Task: estimate the HSE06 result for a Si dangling bond (backed by three O) with added F near the interface of SiO2 on Si(001) (model 4) (3.3 Å into the amorphous SiO2 from interface 1) (remark: one site in one model; shallow levels aren't counted; a lower structure may be missing).
Answer: charge state of lowest formation energy over the whole Si band gap 0.00 e

Task: estimate the HISS result for a Si dangling bond (backed by three Si) with P in place of the Si near the interface of HfO2 on Si(001) (0.6 Å into the Si from interface 1, the upper (001) face of Si against HfO2) (remark: one site in one model; shallow levels aren't counted).
Answer: charge state of lowest formation energy over the whole Si band gap 0.00 e

Task: estimate the HISS result for a Si dangling bond (backed by two N and one O) with added OH near the interface of Si4O5N2 on Si(001) (4.1 Å into the amorphous Si4O5N2 from interface 1) (remark: one site in one model; shallow levels aren't counted; a lower structure may be missing).
Answer: charge state of lowest formation energy over the whole Si band gap 0.00 e